Simulation summary

We ran r²SCAN on Co12Zr2As7 (P-6) and found that its nearest-neighbour Co–As distance is 2.23 Å and its nearest-neighbour Zr–As distance is 2.86 Å.
When W2Ta2O11 (R-3m) is calculated with r2SCAN+rVV10, the ⟨q_Bader⟩(Ta) is 3.12 e, the ⟨q_Bader⟩(W) is 3.01 e and the ⟨q_Bader⟩(O) is -1.12 e.
We ran r²SCAN on LaCo4Ge6 (I-42m) and found that its cell volume per atom is 15.6 A^3/atom.
When TcUC2 (Pnma) is calculated with r²SCAN, the U magnetic moment is 0.92 μ_B.
We ran r²SCAN on FrIO3 (R3m) and found that its ab-plane hole mass is 1.6 m₀ and its hole effective mass along the c axis is 0.80 m₀.
When Ca2La4Ti5O18 (R-3m) is calculated with r²SCAN, the electron effective mass in the ab plane is 1.1 m₀.
We ran r²SCAN on Fe2GeP (P21/c) and found that its cell volume per atom is 12.5 A^3/atom.
When Al3GaSc6 (P21/m) is calculated with r²SCAN, the ⟨q_Bader⟩(Sc) is 1.21 e, the ⟨q_Bader⟩(Ga) is -2.06 e and the ⟨q_Bader⟩(Al) is -1.74 e.
We ran r2SCAN+rVV10 on HgEuGeSe4 (Ama2) and found that its elastic tensor component C44 is 25.3 GPa, its elastic tensor component C55 is 20.0 GPa and its elastic tensor component C66 is 12.7 GPa.
We ran r²SCAN on Sn2AlAu5 (C2/m) and found that its Fermi-level density of states g(EF) in the presence of SOC is 0.32 per eV per atom.
When NH8LiP2O8 (P21/c) is calculated with r2SCAN+rVV10, the formation energy is -1.57 eV per atom.
We ran r2SCAN+rVV10 on Ba5BiAt5 (C2/m) and found that its Ba 5d PDOS at EF (states/eV/Ba atom) is 0.87, its Bi 6s PDOS at EF (states/eV/Bi atom) is 0.012, its Bi 6p PDOS at EF (states/eV/Bi atom) is 0.062 and its At 6p PDOS at EF (states/eV/At atom) is 0.037.
We ran r2SCAN+rVV10 on C9H7ClN2O2 (P-1) and found that its Bader volume averaged over C sites is 10.7 Å^3, its Bader volume averaged over H sites is 5.3 Å^3, its Bader volume averaged over O sites is 15.3 Å^3, its Bader volume averaged over N sites is 9.8 Å^3 and its Bader volume averaged over Cl sites is 30.5 Å^3.
When ZnHgP2O7 (C2) is calculated with r²SCAN, the hole effective mass at 16° from [101] is 0.87 m₀, the effective mass of holes in the b direction is 1.3 m₀ and the hole effective mass at 6° from [10−1] is 13 m₀.
We ran r²SCAN on Pd2SnS3 (P-3m1) and found that its Fermi-level density of states g(EF) in the presence of SOC is 0.45 per eV per atom.
We ran r2SCAN+rVV10 on La5Sb4S (I4/m) and found that its nearest-neighbour La–S distance is 3.10 Å and its nearest-neighbour La–Sb distance is 3.19 Å.